compound	space group	functional	remark	E_f [eV/atom]
SrCaMo₂O₈	I-4	DFT (PBEsol)	-	-2.59
ZrW2MoSi8	Pmmm	DFT (PBEsol)	-	-0.48
Tl₂SrPbBr₆	R3	BLYP	-	-1.52
TiAs2O6F2	P-3	DFT (LDA)	doubtful: it includes the strain energy of another functional's geometry	-2.09
Zr₂PtNiGe₂	R3m	DFT (LDA)	-	-0.94
W₄C₃	I4/mmm	DFT (PBEsol)	-	0.05
Ni₂In	Fd-3m	DFT (r2SCAN)	-	-0.01
TaCuSn	P6₃/mmc	DFT (r2SCAN)	-	0.16
LaAl	Pm-3m	DFT (LDA)	-	-0.33
Hg₃PbSe₄	P-43m	DFT (r2SCAN)	-	-0.27
In₄AlSb₅	I-4m2	DFT (LDA)	doubtful: it includes the strain energy of another functional's geometry	-0.08
Cs2NaAuO	P4/mmm	PBEsol+D3	-	-0.76